Calculated properties

clean (001) face of TiSi₂ in the C54 structure, surface Ti atom (bonded to H and 8 Si, and to Si of the adsorbate; level with the adsorbate-free surface's top heavy atom) beside reacted SiH2Cl2 (split into SiH2 (on Si and Ti) and 2 × Cl (on Ti)), areal coverage of 0.64 per square nanometer by r2SCAN+rVV10 (remark: the thin slab distorts; the surface is metastable, as it has a lower form; other products may be lower) -> bond length d(Ti-H) 1.93 Å, length of the shortest titanium–silicon bond 2.57 Å, longest Ti–Si bond 2.90 Å, interatomic distance of the Ti-Si bond (substrate to adsorbate) 2.66 Å